1. FrCrS2 in No. 166: HSE06 calculated band gap 2.11 eV
2. Bi2RuAlO6 in No. 148, +1.5% biaxial strain parallel to (0001): HSEsol calculated band gap 0.00 eV
3. AgHg2InSe2S2 in No. 1: r2SCAN (remark: doubtful: the gap is so narrow that the bands may be crossed or inverted) calculated band gap 0.09 eV
4. HfTe3Se in No. 40: MS2 calculated band gap 0.00 eV